Computed values

[rev-vdW-DF2//r2SCAN+rVV10] TiN(111), with a full layer of F in the places of the next N, HfCl4 adsorbed, 0.93 nm² cell (remark: not checked against measurements): molecular adsorption energy (negative if bound) = -0.34 eV
[transition-state theory on rev-vdW-DF2//r2SCAN+rVV10] clean Ru(0001), methoxo(methyl)bis(methylcyclopentadienyl)hafnium adsorbed on a full inhibitor layer of acetylacetone (enol) (bound by Hacac → C5H7O2* + ½ H2; 2.5 per nm²), 1.57 nm² periodic slab, gas held at 10 Pa (remark: not checked against measurements; with estimated vibrations): lg θ_eq for molecular adsorption at 250 °C, with no reactions considered = -7.5
[DFT (r2SCAN)] amorphous mixed oxide of indium, gallium and zinc in the atomic proportions 2:2:1, Ga atom (with a share of the trapped electrons; neighbours O at 1.95, 2.03 and 2.03 Å; nearest metal Zn at 2.50 Å; 2.89 Å from the defect) at interstitial H (charge -1; as a hydroxyl; nearest metals Zn at 2.5 Å, In at 2.7 Å, In at 2.8 Å, Ga at 2.9 Å and Zn at 2.9 Å) (remark: not checked against measurements; a learned potential made the glass; it may ionize in a larger cell; metals trap two of the electrons, and in HSE06 such forms are almost never as stable as charge +1; includes a lasting rearrangement of the glass; without the cell's charged background, about 0.2 eV higher per unit of positive charge; with the core hole its sign may differ): initial-state contribution to the Ga 1s binding energy shift from the average over Ga atoms in the defect-free film = 0.03 eV, initial-state Ga 1s core-level binding energy shift relative to the same atom in the defect-free structure = 0.14 eV
[HISS] molecular N2 at an interstitial site in a-InGaZnO4 generated with a cooling rate of 270 K/ps, E_F = E_CBM, with respect to N2(g), site bordering a void, geometry at charge 0: N2 molecule, both N atoms without metal bonds (remark: a learned potential made the glass; not checked against measurements; without dispersion; one site in one model): defect formation energy E^f[X^q] for q = 0 = 0.87 eV
[harmonic transition-state theory on r2SCAN+rVV10//rev-vdW-DF2] Mo(110): cyclo[C(CHCH)CHCHCHCHCH]* → cyclo[C(CCH)CHCHCHCHCH]* + H* (remark: the same calculation in rev-vdW-DF2 missed its lab check on barriers): log10 of the forward rate coefficient in s⁻¹ at 200 °C = 9.4, log10 of the forward rate coefficient in s⁻¹ at 300 °C = 10.1, log10 of the forward rate coefficient in s⁻¹ at 400 °C = 10.6, base-10 logarithm of the per-site reverse rate constant in s⁻¹ at 300 °C and unit coverages = 2.5
[DFT (r2SCAN)] cubic zinc-blende GaN with 33.3% of the cations substituted by Nd, zero pressure, one Ga32Nd16N48 SQS (remark: not checked against measurements): a = 4.809 Å
[ωB97M-V//PBE0-D3(BJ)] the gas-phase reaction Sc(Me-amd)3 → Sc(Me-amd)2 + Me-amd, Me-amd: N,N'-dimethylacetamidinate (remark: not checked against measurements): Δ_rH(298 K) = 453.4 kJ/mol
[harmonic transition-state theory on rev-vdW-DF2] Ta(CH3O)2* → Ta(CH3O)* + CH3O* on TaN(10-11) (ε phase, N-term.) (remark: this method missed its lab check on barriers): log10 of the forward rate coefficient in s⁻¹ at 200 °C = 4.0, log10 of the forward rate coefficient in s⁻¹ at 300 °C = 5.6, log10 of the forward rate coefficient in s⁻¹ at 400 °C = 6.7, base-10 logarithm of the per-site reverse rate constant in s⁻¹ at 300 °C and unit coverages = 5.1
[ωB97M-V//PBE0-D3(BJ)] gas-phase reaction Zr(MeCp)2Me(OMe) + NH3 → Zr(MeCp)2(NH2)(OMe) + CH4 (remark: not checked against measurements; the barrier from the reactants' complex may be much higher): enthalpy of activation at 298 K (one step, relative to separated reactants) = 89.8 kJ/mol, one-step Gibbs activation energy at 298 K and 1 bar with respect to the free reactants = 138 kJ/mol, one-step Gibbs activation energy at 500 K and 1 bar with respect to the free reactants = 171 kJ/mol, one-step Gibbs activation energy at 700 K and 1 bar with respect to the free reactants = 202 kJ/mol
[DLPNO-CCSD(T)/CBS//B3LYP-D4 plus ωB97M-V/SMD solvation] aqueous oxidation of the Si-P bond of SiH2(OH)-PH2 (a cluster model of phosphorus-doped silicon) by HO2⁻, microsolvated by 3 additional H2O, c(etchant) = 1 mol/L, oxidation in multiple steps (remark: this method missed its lab check): Δ‡G at 25 °C (greatest increase from the reactants or any preceding local minimum) = 40.1 kJ/mol, log10 k (Eyring, per bond, k in s⁻¹, 25 °C, 1 M etchant) = 5.8
[PBE0-D3(BJ)] gaseous Ir(dmae)3, dmae: 2-dimethylaminoethoxo: d_Ir-O (central atom-ligand bond) = 1.996 Å, d_Ir-N (central atom-ligand bond) = 2.218 Å, intrinsic atomic orbital charge on the central Ir = 1.02 e, Bader charge of the central Ir atom = 1.30 e
[transition-state theory on r2SCAN+rVV10] hydrogenated amorphous silicon nitride (SiN:H) with 20% H (modelled as Si44N62H26), reaction Si-N + H2S → Si-SH + H-N of one molecule with one Si-N bond, at one 1.77 Å bond picked as typical, with the attacked Si bonded to 1 H and 3 N, and the leaving N to 3 Si at angles of 106° and 126° to the bond (remark: not checked against measurements; the glass is a bond-switching model; other bonds change too; may be several orders of magnitude too high; the highest of 2 saddles; rough, as the saddle's unstable mode wasn't resolved; a higher saddle may lie on the way; no tunnelling or back reaction): common logarithm of the rate constant in s⁻¹ at T = 25 °C, given a molecule neighboring the bond = -3.0, log10 of the reaction rate per bond in s⁻¹ at 25 °C, in equilibrium with the gas at 1 bar = -36.1
[LDA on r2SCAN geometries] ZnS (F-43m), extrinsic stacking fault on (111): −eΔφ across the fault, going toward the cation face (φ = electrostatic potential) = 0.006 eV
[harmonic transition-state theory on r2SCAN+rVV10//rev-vdW-DF2] reaction C6H6* → CHCHCHCHCHCH* on W(110) (remark: the same calculation in rev-vdW-DF2 missed its lab check on barriers): log10 of the forward rate coefficient in s⁻¹ at 200 °C = 2.8, log10 of the forward rate coefficient in s⁻¹ at 300 °C = 4.6, log10 of the forward rate coefficient in s⁻¹ at 400 °C = 5.8, 300 °C reverse rate constant, log10(k/s⁻¹) = -1.8, common logarithm of the reaction probability per molecule striking the surface from the gas at 300 °C = 0.0
[optB86b-vdW on r2SCAN geometries] TaSi2 (P6222, #180), W(i) migration (remark: not checked against measurements): activation energy for migration in three dimensions = 1.19 eV, E_sol of W at the highest saddle point (μ_W = E_bulk) = 6.56 eV
[harmonic transition-state theory on rev-vdW-DF2] H abstraction from adsorbed AlH3(N(CH3)3), giving AlH2(N(CH3)3)* + H*, on Al/Ir-terminated IrAl(110) (remark: this method missed its lab check on barriers; it probably has a faster way to split): log10 of the forward rate coefficient in s⁻¹ at 200 °C = 11.9, log10 of the forward rate coefficient in s⁻¹ at 300 °C = 12.1, log10 of the forward rate coefficient in s⁻¹ at 400 °C = 12.3, common logarithm of the reaction probability per molecule striking the surface from the gas at 300 °C = 0.0
[HSE06//r2SCAN+rVV10] restructured, fluorinated β-Ga2O3(010) surface bearing terminal and bridging fluorine, after uptake of 5.8 HF molecules per nm², removal of one surface atom as GaF3(g), simulation cell with a 1.37 nm² cross-section parallel to the surface (remark: not checked against measurements; a rebuilt layer, which a real surface needn't reach; an upper bound): removal energy at the easiest site found, with any ligands taken from the surface = 2.40 eV
[LAK on r2SCAN geometries] amorphous In2O3, O atom (bonded to 4 In; to 3 In without the defect; 2.95 Å from the defect) at an O vacancy holding one H (charge +1; as H on metal; the missing O was bonded to 3 In; nearest metals In at 2.2 Å, In at 2.2 Å, In at 2.3 Å, In at 3.8 Å and In at 3.8 Å) (remark: such values missed their lab check; a learned potential made the glass): C_Q(¹⁷O) = -3.40 MHz
[ωB97M(2)//PBE0-D3(BJ)] gas-phase reaction SiH3(SiCl3) → SiH2 + SiHCl3: ΔH_rxn at 298 K = 224.8 kJ/mol
[hybrid DFT (HSE06)] La3Pt3Bi4 (I-43d, #220), crystal structure from r2SCAN (remark: without dispersion, so weakly bound layers or chains may lie too far apart): mean Fermi velocity v_F = 2.48 ×10⁵ m/s
[DFT (r2SCAN)] ZnO, nearest-neighbor Li(Zn)–H(i) pair, charge state 0: O Bader charge averaged over 4 atoms located 2.0 Å from the center of the defect = -1.31 e, Zn Bader charge averaged over 6 atoms located 3.2 Å from the center of the defect = 1.28 e, O Bader charge (one atom, 3.3 Å from the defect center) = -1.30 e, Zn Bader charge averaged over 3 atoms located 3.4 Å from the center of the defect = 1.26 e
[PBEsol ΔSCF on r2SCAN+rVV10 geometries] bare m-HfO2(-111) surface, surface Hf atom (bonded to 6 O, and to S of the adsorbate; 1.1 Å below the adsorbate-free surface's top heavy atom) beside intact adsorbed H2S, surface coverage 0.76 nm⁻² (remark: its lab check passed, but had no case like this; its calibration, in a metal, may not carry over; at best metastable, as a reacted form is lower; less sure for a transition metal in a compound): Hf 4f7/2 core-level binding energy (CLBE, from the surface's pre-adsorption vacuum level, aligned to one measured peak) = 21.45 eV
[r2SCAN-D4//ωB97X-D3(BJ)] gas-phase dissociation ZnMe2(NMe3) → ZnMe(NMe3) + CH3 (remark: not checked against measurements): D_0 = 2.93 eV
[PBE0-D3(BJ)] the gas-phase reaction Ga(OEt)3 + NH3 → Ga(NH2)(OEt)2 + EtOH (remark: not checked against measurements): ΔH_rxn at 298 K = 16.2 kJ/mol, molar reaction entropy Δ_rS_m at 298 K and 1 bar = 36 J/(mol K)